Pca2_1 ZrO2:Sn with 3.12% Sn on the cation sublattice and 1.56% uncompensated O vacancies on the O sublattice (stress-free, one quasi-random Zr31SnO63 cell, single domain, axis 1 the long one and 3 along the polarization as counted from fluorite) was studied in DFT-HSE06 (remark: not checked against measurements), where its piezoelectric charge coefficient (d33) equals -1.0 pm/V, its piezoelectric charge coefficient (d31) equals -4.6 pm/V, its piezoelectric charge coefficient (d32) equals -3.1 pm/V, its piezoelectric charge coefficient (d15) equals -4.8 pm/V, its piezoelectric charge coefficient (d24) equals 7.7 pm/V and its d33,f with in-plane substrate clamping, along c equals -3.14 pm/V.